First-principles data

InGaZnO₄ (amorphous, quench rate = 270 K/ps), Ga atom (neighbours O at 1.80, 1.82 and 1.91 Å; H at 1.63 Å; nearest metal Zn at 3.13 Å; 1.63 Å from the defect) at an O vacancy holding two H (charge 0; as two H on metals; the missing O was bonded to 2 Ga and 1 Zn; nearest metals Zn at 1.8 Å, Ga at 2.0 Å, Ga at 2.2 Å, In at 3.6 Å and Zn at 3.7 Å)
functional: r2SCAN
remark: not checked against measurements; a learned potential made the glass; includes a lasting rearrangement of the glass; with the core hole its sign may differ
initial-state Ga 1s binding-energy shift (relative to its element's mean in the defect-free film): 0.18 eV
initial-state Ga 1s binding-energy shift (relative to the same atom without the defect): -0.30 eV